Q: What does r²SCAN + a Boltzmann size-effect model give for L12 Ag3Mg (space group Pm-3m) (monocrystalline, zero surface specularity, mean over crystallographic orientations) (remark: not checked against measurements; its bulk resistivity comes from a calculation that missed its lab check)?
A: The resistivity at 295 K for a film thickness of 5 nm is 10.4 μΩ·cm, the resistivity at 295 K for a film thickness of 10 nm is 7.00 μΩ·cm, the resistivity at 295 K for a film thickness of 20 nm is 5.07 μΩ·cm and the resistivity at 295 K for a film thickness of 50 nm is 3.80 μΩ·cm.

Q: What does r²SCAN + a Boltzmann size-effect model give for CrB-type zirconium monosilicide (J ⟂ [001] within the (110) surface plane, single crystal, Fuchs-Sondheimer-type diffuse surfaces with p = 0) (remark: not checked against measurements; its bulk resistivity comes from a calculation that missed its lab check)?
A: The resistivity at 295 K for a film thickness of 5 nm is 35.8 μΩ·cm, the resistivity at 295 K for a film thickness of 10 nm is 25.4 μΩ·cm and the resistivity at 295 K for a film thickness of 20 nm is 19.7 μΩ·cm.

Task: estimate the r²SCAN + a Boltzmann size-effect model result for TiAl3-type Pd3Ta (J ⟂ [010] within the (100) surface plane, single crystal, Fuchs-Sondheimer-type diffuse surfaces with p = 0) (remark: not checked against measurements; its bulk resistivity comes from a calculation that missed its lab check).
Answer: resistivity at 295 K for a film thickness of 5 nm 31.2 μΩ·cm, resistivity at 295 K for a film thickness of 10 nm 22.2 μΩ·cm and resistivity at 295 K for a film thickness of 20 nm 17.1 μΩ·cm

Task: estimate the PBEsol + a Boltzmann size-effect model result for Cu2Al3 (space group P-3m1) (averaged over orientations, single crystal with fully diffuse surfaces) (remark: not checked against measurements; its bulk resistivity comes from a calculation that missed its lab check).
Answer: resistivity at 295 K for a film thickness of 5 nm 19.5 μΩ·cm, resistivity at 295 K for a film thickness of 10 nm 13.8 μΩ·cm, resistivity at 295 K for a film thickness of 20 nm 10.6 μΩ·cm and resistivity at 295 K for a film thickness of 50 nm 8.54 μΩ·cm

Task: estimate the r²SCAN with spin–orbit coupling + a Boltzmann size-effect model result for Pd2CaP2 (space group I4/mmm) (monocrystalline, zero surface specularity, mean over crystallographic orientations) (remark: not checked against measurements; its bulk resistivity comes from a calculation that missed its lab check).
Answer: resistivity at 295 K for a film thickness of 5 nm 40.2 μΩ·cm, resistivity at 295 K for a film thickness of 10 nm 32.6 μΩ·cm, resistivity at 295 K for a film thickness of 20 nm 28.6 μΩ·cm and resistivity at 295 K for a film thickness of 50 nm 26.3 μΩ·cm

Q: What does PBEsol + a Boltzmann size-effect model give for B27-titanium monoboride (monocrystalline, zero surface specularity, mean over crystallographic orientations) (remark: not checked against measurements; its bulk resistivity comes from a calculation that missed its lab check)?
A: The resistivity at 295 K for a film thickness of 5 nm is 31.2 μΩ·cm, the resistivity at 295 K for a film thickness of 10 nm is 24.6 μΩ·cm, the resistivity at 295 K for a film thickness of 20 nm is 21.2 μΩ·cm and the resistivity at 295 K for a film thickness of 50 nm is 19.3 μΩ·cm.

Task: estimate the r²SCAN + a Boltzmann size-effect model result for IrLi (space group P-6m2) (monocrystalline with (10-11) top facet, current flow along [-12-10], zero surface specularity) (remark: not checked against measurements; its bulk resistivity comes from a calculation that missed its lab check).
Answer: resistivity at 295 K for a film thickness of 5 nm 10.6 μΩ·cm, resistivity at 295 K for a film thickness of 10 nm 8.70 μΩ·cm and resistivity at 295 K for a film thickness of 20 nm 7.55 μΩ·cm

Q: What does RPBE + a Boltzmann size-effect model give for ScNiAl2 (space group Cmcm) (monocrystalline, zero surface specularity, mean over crystallographic orientations) (remark: not checked against measurements; its bulk resistivity comes from a calculation that missed its lab check)?
A: The resistivity at 295 K for a film thickness of 5 nm is 40.9 μΩ·cm, the resistivity at 295 K for a film thickness of 10 nm is 31.5 μΩ·cm, the resistivity at 295 K for a film thickness of 20 nm is 26.5 μΩ·cm and the resistivity at 295 K for a film thickness of 50 nm is 23.7 μΩ·cm.

Q: What does r²SCAN + a Boltzmann size-effect model give for C40 NbSi2 (space group P6222) ((0001) top surface, current along [11-20], single crystal with fully diffuse surfaces) (remark: not checked against measurements; its bulk resistivity comes from a calculation that missed its lab check)?
A: The resistivity at 295 K for a film thickness of 5 nm is 53.8 μΩ·cm, the resistivity at 295 K for a film thickness of 10 nm is 46.9 μΩ·cm and the resistivity at 295 K for a film thickness of 20 nm is 43.3 μΩ·cm.

Task: estimate the r²SCAN + a Boltzmann size-effect model result for AlAu (space group P21/m) (monocrystalline with (111) top facet, current flow along [1-10], zero surface specularity) (remark: not checked against measurements; its bulk resistivity comes from a calculation that missed its lab check).
Answer: resistivity at 295 K for a film thickness of 5 nm 39.2 μΩ·cm, resistivity at 295 K for a film thickness of 10 nm 28.4 μΩ·cm and resistivity at 295 K for a film thickness of 20 nm 22.7 μΩ·cm

Q: What does r²SCAN + a Boltzmann size-effect model give for CaNi2P2 (space group I4/mmm) ((101) top surface, current along [010], single crystal with fully diffuse surfaces) (remark: not checked against measurements; its bulk resistivity comes from a calculation that missed its lab check)?
A: The resistivity at 295 K for a film thickness of 5 nm is 32.5 μΩ·cm, the resistivity at 295 K for a film thickness of 10 nm is 25.1 μΩ·cm and the resistivity at 295 K for a film thickness of 20 nm is 21.3 μΩ·cm.

Task: estimate the PBEsol + a Boltzmann size-effect model result for B2 ScAl (space group Pm-3m) (averaged over orientations, single crystal with fully diffuse surfaces) (remark: not checked against measurements; its bulk resistivity comes from a calculation that missed its lab check).
Answer: resistivity at 295 K for a film thickness of 5 nm 33.5 μΩ·cm, resistivity at 295 K for a film thickness of 10 nm 24.7 μΩ·cm, resistivity at 295 K for a film thickness of 20 nm 19.9 μΩ·cm and resistivity at 295 K for a film thickness of 50 nm 17.0 μΩ·cm

Task: estimate the r²SCAN + a Boltzmann size-effect model result for copper (space group Fm-3m) (monocrystalline with (110) top facet, current flow along [1-10], zero surface specularity).
Answer: resistivity at 295 K for a film thickness of 5 nm 7.92 μΩ·cm, resistivity at 295 K for a film thickness of 10 nm 4.99 μΩ·cm and resistivity at 295 K for a film thickness of 20 nm 3.37 μΩ·cm

Task: estimate the r²SCAN with spin–orbit coupling + a Boltzmann size-effect model result for CdAg2Mg (space group Fm-3m) (monocrystalline, zero surface specularity, mean over crystallographic orientations) (remark: not checked against measurements; its bulk resistivity comes from a calculation that missed its lab check).
Answer: resistivity at 295 K for a film thickness of 5 nm 12.8 μΩ·cm, resistivity at 295 K for a film thickness of 10 nm 8.93 μΩ·cm, resistivity at 295 K for a film thickness of 20 nm 6.74 μΩ·cm and resistivity at 295 K for a film thickness of 50 nm 5.34 μΩ·cm

Q: What does r²SCAN + a Boltzmann size-effect model give for ScNi2Ga (space group Fm-3m) ((001) top surface, current along [110], single crystal with fully diffuse surfaces) (remark: not checked against measurements; its bulk resistivity comes from a calculation that missed its lab check)?
A: The resistivity at 295 K for a film thickness of 5 nm is 27.6 μΩ·cm, the resistivity at 295 K for a film thickness of 10 nm is 24.6 μΩ·cm and the resistivity at 295 K for a film thickness of 20 nm is 23.1 μΩ·cm.

Task: estimate the r²SCAN + a Boltzmann size-effect model result for Co2HfSi2 (space group I4/mmm) (monocrystalline with (101) top facet, current flow along [010], zero surface specularity) (remark: not checked against measurements; its bulk resistivity comes from a calculation that missed its lab check).
Answer: resistivity at 295 K for a film thickness of 5 nm 34.5 μΩ·cm, resistivity at 295 K for a film thickness of 10 nm 26.3 μΩ·cm and resistivity at 295 K for a film thickness of 20 nm 21.8 μΩ·cm

Q: What does r²SCAN with spin–orbit coupling + a Boltzmann size-effect model give for L12 Rh3Zr (monocrystalline, zero surface specularity, mean over crystallographic orientations) (remark: not checked against measurements; its bulk resistivity comes from a calculation that missed its lab check)?
A: The resistivity at 295 K for a film thickness of 5 nm is 19.8 μΩ·cm, the resistivity at 295 K for a film thickness of 10 nm is 15.9 μΩ·cm, the resistivity at 295 K for a film thickness of 20 nm is 13.9 μΩ·cm and the resistivity at 295 K for a film thickness of 50 nm is 12.7 μΩ·cm.

Task: estimate the r²SCAN + a Boltzmann size-effect model result for B19 PtMo (J ⟂ [010] within the (101) surface plane, single crystal, Fuchs-Sondheimer-type diffuse surfaces with p = 0) (remark: not checked against measurements; its bulk resistivity comes from a calculation that missed its lab check).
Answer: resistivity at 295 K for a film thickness of 5 nm 44.0 μΩ·cm, resistivity at 295 K for a film thickness of 10 nm 34.6 μΩ·cm and resistivity at 295 K for a film thickness of 20 nm 29.6 μΩ·cm

Task: estimate the r²SCAN with spin–orbit coupling + a Boltzmann size-effect model result for D019 MoRh3 (space group P63/mmc) (averaged over orientations, single crystal with fully diffuse surfaces) (remark: not checked against measurements; its bulk resistivity comes from a calculation that missed its lab check).
Answer: resistivity at 295 K for a film thickness of 5 nm 30.9 μΩ·cm, resistivity at 295 K for a film thickness of 10 nm 25.7 μΩ·cm, resistivity at 295 K for a film thickness of 20 nm 23.0 μΩ·cm and resistivity at 295 K for a film thickness of 50 nm 21.4 μΩ·cm

Q: What does r²SCAN + a Boltzmann size-effect model give for delta-Al3Pd2 (space group P-3m1) (monocrystalline with (10-11) top facet, current flow along [-12-10], zero surface specularity) (remark: not checked against measurements; its bulk resistivity comes from a calculation that missed its lab check)?
A: The resistivity at 295 K for a film thickness of 5 nm is 17.1 μΩ·cm, the resistivity at 295 K for a film thickness of 10 nm is 11.8 μΩ·cm and the resistivity at 295 K for a film thickness of 20 nm is 8.84 μΩ·cm.

Q: What does r²SCAN + a Boltzmann size-effect model give for Heusler InCu2Lu (space group Fm-3m) (monocrystalline with (111) top facet, current flow along [10-1], zero surface specularity) (remark: not checked against measurements; its bulk resistivity comes from a calculation that missed its lab check)?
A: The resistivity at 295 K for a film thickness of 5 nm is 32.0 μΩ·cm, the resistivity at 295 K for a film thickness of 10 nm is 22.8 μΩ·cm and the resistivity at 295 K for a film thickness of 20 nm is 18.1 μΩ·cm.

Q: What does RPBE + a Boltzmann size-effect model give for CrB-type VB (space group Cmcm) (averaged over orientations, single crystal with fully diffuse surfaces) (remark: not checked against measurements; its bulk resistivity comes from a calculation that missed its lab check)?
A: The resistivity at 295 K for a film thickness of 5 nm is 23.8 μΩ·cm, the resistivity at 295 K for a film thickness of 10 nm is 17.5 μΩ·cm, the resistivity at 295 K for a film thickness of 20 nm is 14.1 μΩ·cm and the resistivity at 295 K for a film thickness of 50 nm is 12.0 μΩ·cm.

Task: estimate the r²SCAN + a Boltzmann size-effect model result for delta′-Al3Li (space group Pm-3m) (averaged over orientations, single crystal with fully diffuse surfaces) (remark: not checked against measurements; its bulk resistivity comes from a calculation that missed its lab check).
Answer: resistivity at 295 K for a film thickness of 5 nm 11.9 μΩ·cm, resistivity at 295 K for a film thickness of 10 nm 8.46 μΩ·cm, resistivity at 295 K for a film thickness of 20 nm 6.54 μΩ·cm and resistivity at 295 K for a film thickness of 50 nm 5.32 μΩ·cm

Q: What does r²SCAN + a Boltzmann size-effect model give for LiNi2Si (space group Fm-3m) ((001) top surface, current in that plane and perpendicular to [110], single crystal with fully diffuse surfaces) (remark: not checked against measurements; its bulk resistivity comes from a calculation that missed its lab check)?
A: The resistivity at 295 K for a film thickness of 5 nm is 13.9 μΩ·cm, the resistivity at 295 K for a film thickness of 10 nm is 10.5 μΩ·cm and the resistivity at 295 K for a film thickness of 20 nm is 8.52 μΩ·cm.